Simulation summary

| Crystal | Space group | System | Theory | Remark | ⁷⁵As nuclear quadrupole coupling constant [MHz] | Voronoi spin population of the atom [electrons] |
|---|---|---|---|---|---|---|
| zinc-blende GaAs | F-43m | substitutional Hf on the Ga site (HfGa), charge 0, spin 1/2, about D2 symmetry, nucleus: As with 3 Ga at 2.45 to 2.46 Å and 1 Hf at 2.58 Å, 2.58 Å from the atom with the most spin, mean of 4 alike | r²SCAN on HSE06 geometries | another electronic state than HSE06's | -105 | 0.022 |